Simulation summary

Calculations on a freestanding (0001)-oriented film of wurtzite GaN (P63mc, 7 cation layers thick) (2×2 cell, 3 pairs of OH⁻ (+ face) and H⁺ (− face), 1 Ga → In per 35 Å² cell, dopants mid-film in the middle layers) with r²SCAN+rVV10 (remark: not checked against measurements) yield a mean effective coordination number of In of 4.0, a mean bond length of In of 2.090 Å, a mean Bader charge of In of 1.56 e and a mean change in the bond vectors far from the dopants of 0.01 Å.
Calculations on the rupture of the Si–O bond of the HSQ model compound SiH<sub>3</sub>–OSiH<sub>3</sub> by the OH⁻ anion in aqueous media (3 extra explicit H2O, [etchant] = 1 M, associative pathway) with PBE0-D3(BJ)/SMD//B3LYP-D4 (remark: this method missed its lab check) yield a Gibbs energy barrier at 25 °C (largest rise from the reactants or any minimum reached first) of 30.7 kJ/mol and a log10 of the Eyring rate per bond in s⁻¹ (25 °C, 1 mol/L of etchant) of 7.4.
Calculations on the reaction O-AlMe(OiPr)* + N2H4 → O-Al(OiPr)(NHNH2)* + CH4 (co-reactant's ligand exchange; following O-H* + AlMe2(OiPr) → O-AlMe(OiPr)* + CH4; the grafted Al is bonded to one O and one OH of the surface) on (101) surface of α-cristobalite SiO<sub>2</sub> with 4.9 Q³ silanols per nm² (A<sub>cell</sub> = 1.63 nm²) with r²SCAN+rVV10 (remark: not checked against measurements) yield a reaction energy (from the separated reactants to the separated products) of -0.70 eV, a reaction energy (from the separated reactants to the separated products, at the best site found) of -1.20 eV, a reaction energy (from the separated reactants to the adsorbed products, before desorption) of -0.86 eV and a desorption energy of the gaseous product of 0.16 eV.
With r²SCAN+rVV10, we obtain for the reaction Ge-Ge + H2 → Ge-H + H-Ge of one molecule with one Ge-Ge bond in a-GeSe (at one 2.7 Å bond picked for a low transition state, with the attacked Ge bonded to 3 Se and 1 Ge, and the leaving Ge to 2 Se and 2 Ge at angles of 101°, 113° and 127° to the bond, in the product) (remark: a learned potential made the glass; other bonds change too) a Bader charge of the attacked Ge of 1.00 e, a Bader charge of the leaving Ge of 0.70 e, a Bader charge of the molecule's attacking H of -0.18 e and a Bader charge of the transferred H of -0.28 e.
Calculations on an O atom (bonded to 1 In and 3 Ga; 2.93 Å from the defect) at interstitial H (charge -1; as H on metal; nearest metals Ga at 1.7 Å, In at 2.2 Å, Ga at 2.8 Å, Zn at 2.9 Å and In at 3.0 Å) in amorphous In-Ga-Zn oxide (In:Ga:Zn = 2:3:1) with LAK on r²SCAN geometries (remark: such values missed their lab check; a learned potential made the glass; usually not the lowest form at this charge; includes a lasting rearrangement of the glass) yield a quadrupole coupling C_Q of ¹⁷O of -2.54 MHz.
With harmonic transition-state theory on RPBE//rev-vdW-DF2, we obtain for the conversion of adsorbed Rh(acac)3 into adsorbed Rh(CH<sub>3</sub>C(O)CHC(CH<sub>2</sub>)O)(acac)2 plus adsorbed H on Rh(211) covered beforehand with 11.2 B per nm² (1.78 nm² cell, acac: acetylacetonate) (remark: may be too fast, as any rise to the separated fragments isn't counted) a log10 of the reaction probability per collision from the gas (300 °C) of -22.9.
Calculations on the reaction SbH* → Sb* + H* (decomposition of an adsorbed fragment; the group's H moves to a surface Ge atom that is bonded to its site) bridging neighbouring atoms of two dimers in one row (Si and Si) on otherwise clean pseudomorphic Si<sub>0.5</sub>Ge<sub>0.5</sub>(001)-2×1 on Si (−2.0% in-plane strain) (in-plane supercell area 2.36 nm²) with HSE06-D3(BJ)//r²SCAN+rVV10 (remark: r2SCAN+rVV10 missed its lab check on barriers; one random arrangement of the alloy; the reference surface relaxed to a lower form) yield an activation barrier of 0.70 eV and a reverse barrier of 0.70 eV.
With ωB97M-V without VV10//ωB97X-D3(BJ), we obtain for gaseous YEt2(OH) (name: diethyl(hydroxo)yttrium) a dipole moment of 1.93 D.
Calculations on C on O's site next to La on Hf's site in HfO2 in Pca21 (charge 0, spin 1/2, on the O site with 4 Hf at a mean 2.18 Å, about C1 symmetry, nucleus: Hf with 6 O at 1.99 to 2.30 Å and 1 C at 2.17 Å, 2.17 Å from the atom with the most spin) with PBEsol on HSE06 geometries (remark: the electron may be partly the host's own; the isotropic part lacks core polarization) yield an isotropic ¹⁷⁷Hf hyperfine coupling a of 4.49 MHz and an axial ¹⁷⁷Hf hyperfine coupling b (A∥ = a + 2b) of 2.32 MHz.
With HISS, we obtain for an O vacancy with added 2 F near the interface of SiO2 on Si(001) (model 2) (5.2 Å into the a-SiO<sub>2</sub> from interface 1) (remark: one site in one model; shallow levels aren't counted) a stable charge across the gap of Si of 0.00 e.
Calculations on the C(O)CH<sub>2</sub>CH<sub>2</sub>CCHCH<sub>2</sub>CH<sub>2</sub>CH ring adsorbed on Pt(111) with optB88-vdW//rev-vdW-DF2 (remark: the same calculation in rev-vdW-DF2 missed its lab check) yield a formation energy (against H2O(g), CH4(g) and H2(g)) of 7.30 eV.
With r²SCAN+rVV10//rev-vdW-DF2, we obtain for AlH(CH<sub>3</sub>)<sub>2</sub> adsorbed on aluminum-terminated RuAl(100) with a precoverage of 3.1 cyclopentadienyl per nm² (slab cell with a surface area of 1.61 nm²) (remark: the same calculation in rev-vdW-DF2 missed its lab check on clean surfaces; an adsorbed state may be short-lived) an adsorption energy (negative if bound) of -1.14 eV.
With PBEsol on HSE06 geometries, we obtain for Pd at the Ga position in GaN (charge -1, spin 1, about Cs symmetry, nucleus: Ga with 4 N at 1.91 to 1.95 Å, 3.19 Å from the atom with the most spin) a quadrupole coupling eQVzz/h of ⁶⁹Ga of -7.80 MHz and a net spin on the atom (in its Voronoi cell) of 0.007 electrons.
Calculations on silicon substituting for hafnium together with added hydrogen near the amorphous HfO<sub>2</sub>/amorphous InGaZnO<sub>4</sub> interface (2.6 Å into the a-HfO<sub>2</sub> from interface 1) with r2SCAN (remark: one site in one model; includes a wider rearrangement of the stack; not checked against measurements) yield a binding energy (positive if bound) relative to a free H atom (Fermi level at the VBM of amorphous InGaZnO4) of 4.97 eV.
With PBEsol, we obtain for polar orthorhombic (Pca21) HfO<sub>2</sub> with Ce on 12.5% of the cation sites (-2% biaxial strain relative to the polar phase's (001) plane, lowest-energy orientation for this phase, one Hf<sub>28</sub>Ce<sub>4</sub>O<sub>64</sub> SQS cell) (remark: not checked against measurements) an energy relative to the polar Pca21 film of -23.7 meV per formula unit.
Calculations on a Ga atom (with a share of the trapped electrons; neighbours O at 1.86, 1.91 and 1.95 Å; nearest metal Ga at 2.54 Å; 1.65 Å from the defect) at an O vacancy holding one H (charge -1; as H on metal; the missing O was bonded to 1 In and 2 Ga; nearest metals Ga at 1.7 Å, Ga at 1.8 Å, In at 2.4 Å, Zn at 2.8 Å and Zn at 3.2 Å) in amorphous InGaZnO4 with LAK ΔSCF on r²SCAN geometries (remark: not checked against measurements; a learned potential made the glass; metals trap two of the electrons, and in HSE06 such forms are almost never as stable as charge +1; without the cell's charged background, about 0.2 eV higher per unit of positive charge) yield a core-level Ga 2p binding-energy shift (relative to its element's mean in the defect-free film) of -0.72 eV.
With r2SCAN, we obtain for cleavage through a sheet of Ir on Cu sites in the (100) plane of Cu in Fm-3m (3.92 Ir per nm² or 1 per 4 primitive cells of the plane, neutral cell, cut between atomic planes 1.79 Å apart) (remark: not checked against measurements) a change in the rigid work of separation per Ir atom (from the pure crystal's) of 0.62 eV, a peak traction (in rigid separation) of 26.8 GPa and a relative change in the peak traction (from the pure crystal's) of 13.9 %.
With ωB97M-V/SMD//B3LYP-D4, we obtain for the OH⁻ etching of the Si-H bond of the Si(CH<sub>3</sub>)<sub>3</sub>-H cluster (model for H-rich SiC or SiCO) in water (3 extra explicit H2O, [etchant] = 1 M, associative pathway) (remark: this method missed its lab check) an electronic energy of the reactant complex relative to the separated reactants of -19.0 kJ/mol, an electronic energy of the first transition state relative to the separated reactants (Si-O forms) of 28.5 kJ/mol, an electronic energy of the first intermediate relative to the separated reactants (adduct) of 18.1 kJ/mol, an electronic energy of the second transition state relative to the separated reactants (Si-H breaks) of 31.9 kJ/mol, an electronic energy of the second intermediate relative to the separated reactants (with the bond broken and a new group on the center) of -22.6 kJ/mol and an electronic energy of the third transition state relative to the separated reactants (H transfer) of -10.3 kJ/mol.
Calculations on HCOOH* → CHOH* + O* on Ru(0001) already carrying 2.9 × 10¹⁴ PF<sub>3</sub>/cm² (slab cell with a surface area of 1.02 nm²) with r²SCAN+rVV10//rev-vdW-DF2 (remark: the same calculation in rev-vdW-DF2 missed its lab check on clean surfaces' barriers; any barrier to entering the layer is left out) yield an energy of the transition state relative to the gas-phase reactant of -0.36 eV.
Calculations on an O atom (neighbours Ga at 1.90 Å (which has 4 O), In at 2.13 Å (5 O), In at 2.29 Å (6 O); 2.23 Å from the defect) at an O vacancy (charge +1; the missing O was bonded to 2 In and 1 Ga; nearest metals In at 2.0 Å, Ga at 2.0 Å, In at 2.0 Å, In at 3.5 Å and In at 3.9 Å) in amorphous In-Ga oxide (In:Ga = 2:1) with HSE06 on r²SCAN geometries (remark: a learned potential made the glass; the structure isn't a minimum in HSE06; it may ionize in a larger cell; this form is never the stable one in HSE06) yield a net s spin on the atom (in its PAW sphere) of 0.006 electrons and a net p spin on the atom (in its PAW sphere) of 0.047 electrons.
Calculations on the band of the C-H stretch of CH3 bonded to N (the lower in wavenumber of 2 such; one mode per cell) at the reacting site after the step SiMe3(NMe2) → SiMe3* + NMe2* on W(110), with half a layer of O in threefold hollows (2×1) (1.1 nm² cell) with PBEsol (remark: not checked against measurements; the product may have lower forms) yield an infrared intensity (per cell, field normal to the surface) of 2.9 km/mol.
With PBEsol ΔSCF on r²SCAN+rVV10 geometries, we obtain for a surface Ti atom (bonded to 5 O, and to O of the adsorbate; 0.7 Å below the adsorbate-free surface's top heavy atom) beside intact adsorbed EtCOOH on bare anatase TiO2(101) (coverage 0.86 per nm²) (remark: its calibration, in a metal, may not carry over; less sure for a transition metal in a compound) a core-level Ti 2p3/2 binding energy (from the vacuum level of the adsorbate-free surface, calibrated to one measured line) of 463.10 eV.
Calculations on Ru on Cd's site in zinc-blende CdTe in F-43m (net spin 1 μB at charge +1 and 2 μB at charge 0, in a metastable form at charge 0) with HISS (remark: a lower electronic state was found) yield a mass-weighted displacement ΔQ between the charge states (+1/0) of 6.20 amu^½ Å and a largest displacement of an atom between the charge states (+1/0) of 0.24 Å.
With r2SCAN, we obtain for interstitial H in amorphous In-Y-O with an In/Y atomic ratio of 5/1 (averaged over sites, E<sub>F</sub> = CBM, ½H<sub>2</sub> reference) (remark: a learned potential made the glass; not checked against measurements; some of its traps are shallow in r2SCAN, and may ionise in a larger cell) a formation energy (charge -1) of 0.79 eV.